Calculated properties

Within hybrid DFT (HSE06), Fe on Pt's site in free-standing monolayer 1T-PtS2 (remark: a hybrid suits the metal reservoir poorly; not checked against measurements) is found to have a formation energy when neutral (from bcc Fe and fcc Pt) of 0.81 eV.
Within hybrid DFT (HSE06), Nb substituting for Mo next to O substituting for Se in free-standing single-layer 2H-MoSe2 (remark: a lower bound, as the guest's own compounds aren't counted; not checked against measurements) is found to have a charge-neutral defect formation energy for molybdenum-rich growth, with niobium from the body-centered cubic metal and oxygen from O2 gas of -3.16 eV and a charge-neutral defect formation energy for selenium-rich growth, with niobium from the body-centered cubic metal and oxygen from O2 gas of -4.31 eV.
F_Se in free-standing monolayer 2H-WSe2 under 4% biaxial tensile strain was studied in r2SCAN+rVV10 (remark: a lower bound, as the guest's own compounds aren't counted; not checked against measurements), where its formation energy in charge state 0, W-rich conditions, with F in equilibrium with F2 gas equals -1.08 eV and its formation energy in charge state 0, Se-rich conditions, with F in equilibrium with F2 gas equals -0.34 eV.